First-principles data

compound; space group; system; method; remark; result
Li2Ba7Cd2P12O40; P-1; -; GGA-PBEsol; without LO-TO splitting; top zone-centre optical mode 1218 1/cm
NiKO₆I; P312, trigonal; uniaxial strain ∥ [0001]: +1.2%; RS-DDH; -; computed band gap 3.60 eV
HfTe3Se; Ama2; -; HSE; -; DOS within ~0.2 eV of EF 0.087 states/eV per atom
MnBPb; P2₁/m, monoclinic; -; GGA-PBEsol; -; "DOS within ~0.2 eV of EF 0.693 states/eV per atom; spin polarisation in the vicinity of the Fermi level -26.92 %; largest single-site spin moment (m_max) 2.175 μ_B"